Calculated properties

When the band of the antisymmetric C-H stretch of CH3 bonded to C (4 modes per cell) at the reacting site after the step O-H* + Hf(MeCp)2Me(OMe) → O-Hf(MeCp)2Me* + MeOH on α-cristobalite SiO2(101) surface with 4.9 single silanol groups per nm² (1.6 nm² surface cell) is calculated with r²SCAN+rVV10 (remark: not checked against measurements; the product may have lower forms), the IR intensity per cell from the dynamic dipole normal to the surface is 9.0 km/mol.
When the band of the twist of CH2 bonded to two C (the higher in wavenumber of 2 such; one mode per cell) at the reacting site after the step Ru(chd)(CO)3 → Ru(chd)(CO)2* + CO (chd = 1,3-cyclohexadiene) on β-Si3N4(0001) with NH2 and NH coverages of 6.0 and 6.0 nm⁻² (1.5 nm² surface cell) is calculated with r²SCAN+rVV10 (remark: not checked against measurements; the product may have lower forms), the IR intensity per cell from the dynamic dipole normal to the surface is 0.0 km/mol.
We ran PBEsol on the band of the Si-O stretch of O bonded to Ga and Si (one mode per cell) at the reacting site before the step O-Si(SiCl3)Cl2* + H2O → O-Si(SiCl3)Cl(OH)* + HCl (earlier: Si2Cl6 binds at O-H and loses Cl as HCl; SiCl3 = trichlorosilyl) on OH-terminated amorphous InGaZnO4 (6.9 OH nm⁻²) (1.2 nm² surface cell) (remark: not checked against measurements; one small patch, and a learned potential made the glass) and found that its IR intensity per cell from the dynamic dipole normal to the surface is 71 km/mol.
We ran r²SCAN+rVV10 on the band of the rock of CH2 bonded to C and two Ru (the 3rd highest in wavenumber of 3 such; one mode per cell) at the reacting site after the step Et* → CH2=CH2* + H* (earlier: Et is adsorbed alone) on pristine Ru(0001) slab (1.0 nm² surface cell) (remark: not checked against measurements; the product may have lower forms) and found that its IR intensity per cell from the dynamic dipole normal to the surface is 2.0 km/mol.
We ran PBEsol on the band of the Mo-O stretch of O bonded to Mo (one mode per cell) at the reacting site after the step O-H* + O-MoO2Cl* → (O)2MoO2* + HCl (earlier: MoO2Cl2 binds at O-H and loses Cl as HCl) on Si(100)-(2×1):H,OH (one of each per dimer, OH at the same end of every dimer in a row) (1.2 nm² surface cell) (remark: not checked against measurements; the product may have lower forms) and found that its IR intensity per cell from the dynamic dipole normal to the surface is 90 km/mol.
When the band of the Mo-O stretch of O bonded to Hf and Mo (one mode per cell) at the reacting site before the step O-H* + O-MoO2Cl* → (O)2MoO2* + HCl (earlier: MoO2Cl2 binds at O-H and loses Cl as HCl) on hydroxylated monoclinic HfO2(001) (bridging OH density 7.6 nm⁻²) (1.1 nm² surface cell) is calculated with PBEsol (remark: not checked against measurements), the IR intensity per cell from the dynamic dipole normal to the surface is 25 km/mol.
We ran PBEsol on the band of the antisymmetric Al-O stretch of O bonded to two Al and Hf (mixed with the skeletal bend at Al bonded to six O; antisymmetric Al-O stretch of OH bonded to two Al; one mode per cell) at the reacting site after the step O-H* + Hf(OMe)4 → O-Hf(OMe)3* + MeOH on hydroxylated α-Al2O3(0001), with 15.3 bridging OH per nm² (1.4 nm² cell) (remark: not checked against measurements; the product may have lower forms; less sure, as it couples to atoms that were held; rough, from few k-points) and found that its IR intensity per cell summed over both in-plane directions is 140 km/mol.
We ran rev-vdW-DF2 on the band of the symmetric W-N stretch of N bonded to two C and two W (mixed with the motion of the slab's own bonds; one mode per cell) at the reacting site after the step SiMe3(NMe2) → SiMe3* + NMe2* on pristine W(110) slab (1.1 nm² surface cell) (remark: not checked against measurements; the product may have lower forms) and found that its IR intensity per cell from the dynamic dipole normal to the surface is 0.8 km/mol.
When the band of the C-H stretch of CH3 bonded to three Mo (one mode per cell) at the reacting site after the step OMe* → O* + CH3* (earlier: OMe is adsorbed alone) on bare Mo(110) (1.1 nm² cell) is calculated with PBEsol (remark: not checked against measurements; the product may have lower forms), the IR intensity per cell from the dynamic dipole normal to the surface is 0.1 km/mol.
We ran PBEsol on the band of the rock of CH3 bonded to Si (mixed with the antisymmetric Si-C stretch of CH3 bonded to Si; the 2nd highest in wavenumber of 3 such; 2 modes per cell) at the reacting site after the step SiMe3(NMe2) → SiMe3* + NMe2* on InAs(110), clean surface (1.6 nm² surface cell) (remark: not checked against measurements; the product may have lower forms; rough, from few k-points) and found that its IR intensity per cell summed over both in-plane directions is 19 km/mol.